Calculated properties

At the r2SCAN+rVV10 level, Ag2CdSnSeS3 (Cm) shows a C11 of 84.7 GPa, a C12 of 37.9 GPa, a C13 of 54.0 GPa, a C22 of 78.4 GPa, a C23 of 50.2 GPa and a C33 of 71.2 GPa.
At the DFT (r2SCAN) level, NaSr2AlP3 (C2/m) shows a C44 of 32.1 GPa, a C55 of 33.3 GPa, a C66 of 31.7 GPa, a C15 of -0.3 GPa, a C25 of 1.9 GPa and a C35 of 1.0 GPa.
According to DFT (r2SCAN), V4WRu5 (P4/mmm) has a C11 of 393 GPa, a C12 of 193 GPa, a C13 of 233 GPa, a C33 of 343 GPa, a C44 of 105 GPa and a C66 of 106 GPa.
According to DFT (r2SCAN), Ca3Mg2Sn4 (C2/m) has a C44 of 20.8 GPa, a C55 of 25.2 GPa, a C66 of 35.7 GPa, a C15 of 2.5 GPa, a C25 of -4.6 GPa and a C35 of -1.5 GPa.
According to DFT (r2SCAN), NiPdAs (P-62m) has a C11 of 213 GPa, a C12 of 138 GPa, a C13 of 144 GPa, a C33 of 209 GPa and a C44 of 16.7 GPa.
At the DFT (r2SCAN) level, LaCuW2O8 (P-1) shows a C11 of 141 GPa, a C12 of 74.6 GPa, a C13 of 47.7 GPa, a C22 of 215 GPa, a C23 of 79.4 GPa and a C33 of 101 GPa.
According to DFT (r2SCAN), Ca3ZnGa2 (Cmmm) has a C11 of 87.6 GPa, a C12 of 1.8 GPa, a C13 of 32.2 GPa, a C22 of 88.0 GPa, a C23 of 31.8 GPa and a C33 of 57.1 GPa.
At the DFT (r2SCAN) level, SrPtAs (P63/mmc) shows a C11 of 166 GPa, a C12 of 100 GPa, a C13 of 39.1 GPa, a C33 of 98.0 GPa and a C44 of 30.1 GPa.
At the r2SCAN+U level, Ba2InWO6 (I4/mmm) shows a C11 of 271 GPa, a C12 of 107 GPa, a C13 of 95.5 GPa, a C33 of 283 GPa, a C44 of 67.8 GPa and a C66 of 88.2 GPa.
According to DFT (r2SCAN), MgMo3S4 (P-1) has a C11 of 190 GPa, a C12 of 41.6 GPa, a C13 of 59.5 GPa, a C22 of 166 GPa, a C23 of 39.2 GPa and a C33 of 213 GPa.
According to DFT (r2SCAN), KCu3O2(AsO4)2 (C2/m) has a C11 of 141 GPa, a C12 of 37.9 GPa, a C13 of 23.5 GPa, a C22 of 111 GPa, a C23 of 27.5 GPa and a C33 of 62.8 GPa.
At the DFT (r2SCAN) level, HfIr3Al2 (P4/mmm) shows a C11 of 449 GPa, a C12 of 108 GPa, a C13 of 165 GPa, a C33 of 415 GPa, a C44 of 113 GPa and a C66 of 101 GPa.